Calculations on the reaction C3H9Si* + H2 → C3H10Si + H* at a full inhibitor layer of hexamethyldisilazane (bound by SiMe3(NHSiMe3) + H* → SiC3H9* + SiC3H11N; 2.8 per nm²) on amorphous SiO2 with 4.1 OH/nm² (1.45 nm² periodic slab, gas held at 10 Pa) with transition-state theory on optB88-vdW//r2SCAN+rVV10 (remark: r2SCAN+rVV10 missed its lab check on layers' densities and losses; one patch of a glass that a learned potential made; the slab has a lower form) yield an Arrhenius activation energy referenced to the adsorbed state at 250 °C of 2.46 eV, a log10 of the rate constant from the adsorbed state in s⁻¹ at 250 °C of -14.5, a lg(k_rev/s⁻¹), T = 250 °C of -3.0, a log10 of the desorption rate constant of the gaseous product in s⁻¹ at 250 °C of 11.6 and a decadic logarithm of the reaction probability per incident molecule at 250 °C of -26.1.